{"compound": "SbPO2F6", "space_group": "P-1", "method": "r²SCAN+rVV10", "total magnetic moment per atom [μB per atom]": 0.00}
{"compound": "Sb₄Te₃Se₃", "space_group": "Cm", "method": "evGW0 from r²SCAN", "Eg^dir (evGW₀) [eV]": 0.33}
{"compound": "Sr3Pd2O5", "space_group": "Immm", "method": "HSE06", "theoretical E_gap [eV]": 1.47}
{"compound": "Ca7Ti8SnTe8O48", "space_group": "P312", "method": "r²SCANh", "mean atomic volume [Å3/atom]": 12.8}
{"compound": "CaCr4C4", "space_group": "I4/m", "method": "r²SCAN+rVV10", "total magnetic moment per atom [μB per atom]": 0.32}
{"compound": "ZrSc₄N₄", "space_group": "I4/m", "method": "r2SCAN", "total magnetic moment per atom [μB per atom]": 0.00}
{"compound": "Al₂CoHf₆", "space_group": "P6̄2m", "system": "(0001) facet, slab: large", "method": "RPBE", "ΔE_ads(CO) at the RPBE level [eV]": -2.662}
{"compound": "NiHf₂Ge₂", "space_group": "C2/m", "method": "r2SCAN", "formation energy [eV atom⁻¹]": -0.73}